ZrTi₂Pt (Ama2)
functional: HSE06
average DOS within approximately ±0.2 eV of the Fermi level: 0.842 states/eV per atom

Nb2Co2SiGe (P-4m2)
functional: LDA
CBM effective mass: 0.22 m_e

ordered Zr₀.₅Ti₀.₅SeHBr (R3m), -0.75% isotropic strain within the (0001) plane
functional: HSE06+D3
theoretical smallest valence-to-conduction band gap at the same k-point: 2.148 eV
strain energy: 1.409 meV atom⁻¹
average in-plane stress (σ_xx + σ_yy)/2 (tensile > 0): -1.542 GPa

Bi2Te3-type In₂Te₃ (R3̄m), under an applied pressure of 1 GPa
functional: HSE06+D3(BJ)
average DOS within approximately ±0.2 eV of the Fermi level: 0.167 states/eV per atom